DFT results

MoRh in P2/m; r2SCAN; mean distance from the Mo site to its 12 nearest neighbours 2.735 Å
TaMoPd$_{10}$ in C2/m; r2SCAN; mean distance from the Mo site to its 12 nearest neighbours 2.740 Å
MoIn in P2$_1$/m; r2SCAN; mean distance from the Mo site to its 12 nearest neighbours 2.986 Å
MoNbRuCu in P2/m; r2SCAN; mean distance from the Mo site to its 12 nearest neighbours 2.747 Å